DFT results

monoclinic ZrO<sub>2</sub>(-111) hydroxylated to 4.5 bridged OH groups/nm², surface Zr atom (bonded to 6 O, and to N of the adsorbate; 1.2 Å below the adsorbate-free surface's top heavy atom) beside the adsorbed product of the step O-Zr(C5H5)(NMe2)2* → O-Zr(C5H5)(NMeCH2)* + HNMe2 (earlier: ZrCp(NMe2)3 binds at O-H and loses NMe2 as HNMe2), coverage 0.75 per nm² | PBEsol ΔSCF on r2SCAN+rVV10 geometries (remark: its lab check passed, but had no case like this; the product may have lower forms; less sure, as electrons probably drifted into a level that the hole pulls down; less sure for a transition metal in a compound) | binding energy offset of the zirconium 3d5/2 photoemission peak from the substrate's own peak 0.01 eV